First-principles data

Within LDA, Ni5Ag4 [I4/mmm] is found to have a density of states N(E) averaged over approximately EF ± 0.2 eV of 1.406 states/eV per atom, a DOS spin polarization near EF of -64.12 % and a maximum spin magnetic moment on a single atom of 0.401 μB.
ZrTaHf2S8 [P3m1] was studied in r²SCAN, where its density of states N(E) averaged over approximately EF ± 0.4 eV equals 0.234 states/eV per atom.
PbCsH [P21/m] was studied in PET-MAD-S 1.6 (machine-learned potential), where its arithmetic mean of the Voigt and Reuss shear moduli equals 7.36 GPa, its isotropic Young's modulus in the Voigt–Reuss–Hill (VRH) scheme equals 17.84 GPa, its Poisson's ratio from the Hill-averaged bulk and shear moduli equals 0.212, its longitudinal wave velocity of the polycrystalline aggregate equals 1.957 km s⁻¹, its transverse acoustic velocity vT in polycrystalline form equals 1.183 km s⁻¹ and its ΘD (elastic) equals 118.0 K.
Within TM, KCdBiBr6 [P312] (remark: doubtful) is found to have a hole conductivity effective mass (directional harmonic mean) of 3.817 m_e.